compound & space group & case & method & remark & result \\
\hline
ScMg2Si2 & P-3m1 & - & r2SCAN & - & formation enthalpy -0.27 eV per atom \\
tetragonal CrGe2 & I4/mcm, No. 140 & - & r2SCAN & - & largest site-resolved magnetic moment 2.50 μB; saturation magnetization 0.00 T; spin polarization ratio at the Fermi energy (absolute value) 0.00 %; FM stabilisation energy against the most favourable competing order -163 meV per magnetic atom \\
trigonal MgGeBi2 & P3m1, No. 156 & - & PET-MAD, harmonic, on a structure that the potential relaxed and DFT didn't & - & lowest Γ-point optical phonon frequency from a machine-learned potential (negative if imaginary) -7 cm-1; highest Γ-point phonon frequency without LO-TO splitting (machine-learning potential) 293 cm-1; lowest cell-doubling zone-boundary phonon frequency (MLIP, imaginary modes shown as negative) -7 cm-1; MLIP maximum phonon frequency 345 cm-1 \\
tetragonal Rh3Fe2Si & P4/nmm, No. 129 & - & r²SCAN+DMFT at 600 K with a fixed double counting & - & magnetic-ion contribution to the states at the poorer edge of the DMFT gap (0 if there is no gap or a wide band sets it) 0.00 %; DMFT average long-lived local moment per Fe atom 2.75 μB \\
monoclinic NbPO5 (niobium oxyphosphate) & C2, No. 5 & - & r²SCANh & - & calculated direct gap E_g^dir 4.05 eV; calculated density 4.40 g/cm^3; signed distance to the hull of all other phases (positive above) 278 meV per atom \\
monoclinic AlNbTi4 & P2_1/m, No. 11 & - & r2SCAN & the magnetic order is undecided & magnetic moment 0.00 μ_B/atom \\
Cu2Mg4V2O11 & C2/m & - & HSE06 & - & mean atomic volume 11.9 Å³/atom \\
tetragonal Mn2MgSbN & P4/mmm, No. 123 & - & r2SCAN & - & energy gain of the most stable altermagnetic configuration over the lowest non-altermagnetic one -70.1 meV per magnetic atom \\
tetragonal Mn2BaSb2 & I4/mmm, No. 139 & - & r²SCAN+rVV10 & - & magnetic moment 0.00 μ_B/atom \\
SnS2 & P63/mmc & - & r²SCAN+rVV10 & - & magnetic moment 0.00 μ_B/atom \\
monoclinic Zr2MgO5 & C2/m, No. 12 & - & r2SCAN & - & K_0 146 GPa \\
orthorhombic Ni6Y3N & Pmn2_1, No. 31 & - & r2SCAN & - & calculated density 6.85 g/cm^3; signed distance to the hull of all other phases (positive above) 89 meV per atom; atomization energy per atom 5.09 eV per atom; total density of states (TDOS) at E_F 0.61 per eV per atom \\
monoclinic CrMn2SbS6 & Cm, No. 8 & - & r²SCAN+rVV10 & - & formation enthalpy -0.79 eV per atom \\
Y2BiO5 & P1 & - & r²SCAN+rVV10 & - & calculated density 6.77 g/cm^3; signed distance to the hull of all other phases (positive above) 20 meV per atom; atomization energy per atom 6.10 eV per atom \\
InGaGeTe & Pmma & (110) surface & r²SCAN+rVV10 & - & E_surf 0.62 J m⁻² \\
monoclinic CuBa5C2O2 & Pm, No. 6 & - & r2SCAN & - & calculated density 4.64 g/cm^3; signed distance to the hull of all other phases (positive above) 49 meV per atom; atomization energy per atom 4.61 eV per atom; total density of states (TDOS) at E_F 0.18 per eV per atom \\